First-principles data

At the M06 level, ordered Si0.125Ge0.875 (space group P-4m2, No. 115) (+3% uniaxial strain parallel to [001]) shows a theoretical band gap Eg of 1.06 eV.

At the LDA level, MoTlO4 (space group Cmmm, No. 65) shows a theoretical band gap Eg of 0.00 eV.

According to r2SCAN-L, thiourea (CH4N2S) (space group Pnma, No. 62) has a theoretical band gap Eg of 3.44 eV.

At the HSE06 level, Hf9Ni11 (space group I4/m) (at 2 GPa) shows a theoretical band gap Eg of 0.00 eV.